First-principles data

compound  symmetry  case  functional  a-axis length [Å]  cell parameter along the c axis [Å]  volumetric mass density [g/cm^3]  mean distance to the closest neighbouring atom [Å]  minimum first-shell distance around Mg [Å]  largest Mg–ligand distance in the first coordination shell [Å]
MgTaNbO6  P42nm  +2.25% biaxial strain in the (001) plane  PBEsol  4.832  9.049  6.196  1.991  2.117  2.140